Simulation summary

Within DFT (r2SCAN), Y3Au2Ga in P4/mmm is found to have an a-axis lattice constant of 3.579 Å, a lattice constant c of 10.77 Å, a ρ of 8.794 g/cm3, a mean distance to the closest neighbouring atom of 3.091 Å and a mean bond length at the Ga site for 8-fold coordination of 3.102 Å.
Sn2GeSi9 in Pmm2 was studied in DFT (r2SCAN), where its a-axis lattice constant equals 3.988 Å, its b-axis length equals 3.989 Å and its lattice constant c equals 17.00 Å.
Au substituting for Si (site 3 of 3) in HP2-SiS2 in P21/c (1 in 12) was studied in hybrid DFT (HSE06), where its a-axis lattice constant equals 7.692 Å, its b-axis length equals 7.942 Å, its lattice constant c equals 15.49 Å and its change in cell volume per atom equals 10.97 %.
Within DFT (r2SCAN), Mn substituting for Co in RuCo2CuAl4 in C2/m (1 in 8) is found to have an a-axis lattice constant of 5.644 Å, a b-axis length of 5.645 Å, a lattice constant c of 6.749 Å, an average bond length at the dopant site (8 nearest neighbors) of 2.452 Å and a change in cell volume per atom of 0.206 %.
Mg substituting for Si (site 1 of 2) in SiO2 in C2/m (1 in 12) was studied in DFT (r2SCAN), where its a-axis lattice constant equals 11.97 Å, its b-axis length equals 9.005 Å, its lattice constant c equals 4.867 Å, its average bond length at the dopant site (4 nearest neighbors) equals 1.897 Å and its change in cell volume per atom equals 2.911 %.
The point defect Mo_Ta in ordered Ta0.5Nb0.5W3 in P4/mmm (1 in every 4 substituted) was studied in DFT (r2SCAN), where its a-axis lattice constant equals 4.513 Å, its lattice constant c equals 6.382 Å, its average bond length at the dopant site (8 nearest neighbors) equals 2.743 Å and its change in cell volume per atom equals -0.336 %.
Si substituting for Ge in HfTaGe in I4/mmm (1 in 10) was studied in DFT (r2SCAN), where its a-axis lattice constant equals 3.850 Å, its lattice constant c equals 14.71 Å, its average bond length at the dopant site (9 nearest neighbors) equals 2.751 Å and its change in cell volume per atom equals -0.283 %.
Within DFT-PBEsol, the point defect Pd_Co (next to 6 Co, 1 Ga and 6 Ge) in Co4GaGe3 in R3 (1 in every 16 substituted) is found to have an a-axis lattice constant of 6.462 Å, a lattice constant c of 8.042 Å, an average bond length at the dopant site (13 nearest neighbors) of 2.678 Å and a change in cell volume per atom of 1.613 %.